Computed values

| Crystal | Functional | Remark | Calculated Tauc-plot optical bandgap [eV] | Refractive index (633 nm) |
|---|---|---|---|---|
| amorphous (TiO2)0.88(MgO)0.12 | r2SCAN with HSE06's shift | a learned potential made the glass | 4.07 | 2.361 |